First-principles data

formula, system, theory, "highest occupied level of the slab (before the step, relative to vacuum) [eV]", "lowest unoccupied level of the slab (before the step, relative to vacuum) [eV]", "highest occupied level of the slab (after the step, with any gaseous product gone, relative to vacuum) [eV]", "lowest unoccupied level of the slab (after the step, with any gaseous product gone, relative to vacuum) [eV]"
α-cristobalite SiO2(101) with 4.9 single silanols per nm², "etch step (*O)3SiF + HCl(g) + H2O(g) → (*O)2SiClF + *OH + H2O(g) (HCl breaking the Si-O back bond, with H2O as the proton's relay), 1.63 nm² cell", r2SCAN+rVV10, -8.21, -1.53, -7.88, -1.43